{"formula": "A15 Cr3Rh", "sg": "Pm-3n, No. 223", "xc": "DFT (r2SCAN)", "V/N [Å3/atom]": 12.1}
{"formula": "Rb4Al3InBi4H4", "sg": "P3m1, No. 156", "xc": "DFT-PBEsol", "electron effective mass [m_e]": 0.04}
{"formula": "MgZr3Ti2", "sg": "P4/mmm, No. 123", "case": "(1 1 0) slab, 8.5 Å thick layer", "xc": "EAM (force field)", "surface energy γ [J/m2]": 1.43}
{"formula": "K2NiF4-type K2CoF4", "sg": "I4/mmm", "xc": "MS-B86bl", "density of electronic states g(E) within roughly 0.2 eV on either side of the Fermi level [states/eV per atom]": 0.564, "spin polarization near the Fermi level [%]": -100, "largest local magnetic moment (spin contribution) [μ_B]": 2.735}
{"formula": "ZnHgGe2P2As2", "sg": "P1", "xc": "DFT-PBEsol", "remark": "doubtful: the gap is so narrow that the bands may be inverted", "reciprocal of the direction-averaged inverse hole effective mass [m_e]": 0.151}
{"formula": "VPd2Zn", "sg": "P4/mmm, No. 123", "case": "(1 1 0) slab, 7.7 Å thick layer", "xc": "r²SCAN+D3(BJ)", "density of electronic states g(E) within roughly 0.2 eV on either side of the Fermi level [states/eV per atom]": 0.616, "spin polarization near the Fermi level [%]": 27.68, "largest local magnetic moment (spin contribution) [μ_B]": 2.302}
{"formula": "Sc4HfN4", "sg": "I4/m, No. 87", "case": "tantalum-for-hafnium substitution, 1 in every 4 substituted", "xc": "DFT (r2SCAN)", "a-axis lattice constant [Å]": 7.137, "lattice constant c [Å]": 4.512, "⟨dNN⟩ (dopant site, 4-fold coordination) [Å]": 2.204, "atomic volume change ΔΩ/Ω0 [%]": -0.724}
{"formula": "epsilon-In2S3", "case": "cobalt-for-indium substitution, 1 in every 12 substituted", "xc": "PBEsol+DMFT", "long-time d-shell moment in the paramagnet (maximum over sites) [μ_B]": 0.014, "largest instantaneous d-shell magnetic moment [μ_B]": 1.264}
{"formula": "In3Al3P5Sb", "sg": "Pm, No. 6", "case": "gallium-for-indium substitution (next to 4 P), 1 in every 6 substituted", "xc": "DFT-PBEsol", "calculated HOMO-LUMO energy gap ΔEHL [eV]": 0.151}
{"formula": "HfZr2C3", "sg": "P-3m1, No. 164", "case": "(10-10) slab, 8.5 Å thick layer", "xc": "DFT (r2SCAN)", "calculated band gap [eV]": 0.00}
{"formula": "Zr2AuAg", "sg": "I4/mmm, No. 139", "xc": "optB88-vdW", "density of electronic states g(E) within roughly 0.2 eV on either side of the Fermi level [states/eV per atom]": 1.049, "average band velocity magnitude at EF [10⁵ m/s]": 4.973}
{"formula": "KBaHgSb", "sg": "F-43m, No. 216", "case": "(1 1 0) slab, 8.7 Å thick layer", "xc": "hybrid DFT (HSE06)", "nearest-neighbor distance averaged over all atoms [Å]": 3.512, "distance between the top and bottom atomic planes of the slab [Å]": 6.535, "shortest interatomic distance [Å]": 3.452}
{"formula": "YSb4Te7", "sg": "P-3m1, No. 164", "case": "tin-for-antimony substitution (3-fold site), 1 in every 12 substituted", "xc": "r²SCAN+rVV10", "remark": "doubtful: it includes the strain energy of another functional's geometry", "substitution energy E_sub [eV]": -1.14}
{"formula": "LaY5Al4", "sg": "P4/mmm, No. 123", "case": "(1 0 1) slab, 10.5 Å thick layer", "xc": "HSE12", "calculated band gap [eV]": 0.00}
{"formula": "La2Pt2Au", "sg": "P4/mbm, No. 127", "xc": "DFT-PBEsol", "bulk modulus [GPa]": 100}
{"formula": "AuCu2In", "sg": "I-4m2, No. 119", "xc": "DFT (r2SCAN)", "a-axis lattice constant [Å]": 3.892, "lattice constant c [Å]": 8.119}